First-principles data

According to harmonic transition-state theory on optB88-vdW//rev-vdW-DF2, the reaction Rh(CH2CHCH2)(CO)2* + O* → Rh(CH2CHCH)(CO)2* + OH* on Rh(111) (remark: the same calculation in rev-vdW-DF2 missed its lab check on barriers) has a log10 of the forward rate constant in s⁻¹ at 200 °C, per site at unit coverages of -2.3, a log10 of the forward rate constant in s⁻¹ at 300 °C, per site at unit coverages of 0.3, a log10 of the forward rate constant in s⁻¹ at 400 °C, per site at unit coverages of 2.1 and a log10 of the reverse reaction rate per site in s⁻¹ at unit coverages and 300 °C of 2.1. At the harmonic transition-state theory on RPBE//rev-vdW-DF2 level, the reaction Ru(dmbd)(CO)* → Ru(CO)* + dmbd* on Ru(0001) (dmbd: 2,3-dimethylbutadiene) (remark: no saddle, as the path falls straight to the products) shows a lg(k$_{fwd}$/s⁻¹) at 200 °C of 4.3, a lg(k$_{fwd}$/s⁻¹) at 300 °C of 5.7, a lg(k$_{fwd}$/s⁻¹) at 400 °C of 6.7 and a log10 of the reverse reaction rate per site in s⁻¹ at unit coverages and 300 °C of 7.1. According to harmonic transition-state theory on RPBE//rev-vdW-DF2, the surface reaction cyclo[C(CH$_{2}$CH$_{3}$)CH$_{2}$CH$_{2}$CH$_{2}$CH$_{2}$CH$_{2}$](ads) → cyclo[C(CH$_{2}$CH$_{3}$)CH$_{2}$CH$_{2}$CH$_{2}$CH$_{2}$CH](ads) + H(ads) on Mo(111) has a lg(k$_{fwd}$/s⁻¹) at 200 °C of 9.3, a lg(k$_{fwd}$/s⁻¹) at 300 °C of 9.9, a lg(k$_{fwd}$/s⁻¹) at 400 °C of 10.3 and a log10 of the reverse reaction rate per site in s⁻¹ at unit coverages and 300 °C of 6.6. At the harmonic transition-state theory on optB88-vdW//rev-vdW-DF2 level, the reaction Ir(cod)(Cp)* → Ir(cyclo[CCHCHCHCH])(cod)* + H* on Ir(111) (cod: 1,5-cyclooctadiene) (remark: the same calculation in rev-vdW-DF2 missed its lab check on barriers; the barrier may be too low, as DFT didn't follow the whole path) shows a lg(k$_{fwd}$/s⁻¹) at 200 °C of 12.8, a lg(k$_{fwd}$/s⁻¹) at 300 °C of 12.8, a lg(k$_{fwd}$/s⁻¹) at 400 °C of 12.8, a log10 of the reverse reaction rate per site in s⁻¹ at unit coverages and 300 °C of -10.1 and a reactive sticking coefficient at 300 °C (log10) of 0.0.